Calculated properties

| Crystal | System | Theory | Remark | Height of the only peak in the O K-edge absorption cross-section [Mb] |
|---|---|---|---|---|
| non-crystalline Ga-Zn oxide of metal composition Ga:Zn = 1:1 | mean spectrum of 8 random O atoms, non-defective cell, melt-quench realization 1, spectrum broadened by 1 eV, photon energies calibrated using the experimental ZnO peak | LAK with a full core hole on r²SCAN geometries | not checked against measurements; a learned potential made the glass | 1.08 |